First-principles data

Formula & Symmetry & Method & Polycrystalline P-wave velocity [km s⁻¹] & Transverse elastic wave velocity in the polycrystal [km s⁻¹] & Debye temperature Θ_D from the average sound velocity [K] \\
\hline
Gd-Au-Mg compound GdAu2Mg & Fm-3m & PET-OMat-S (machine-learned potential) & 2.818 & 0.960 & 117.1 \\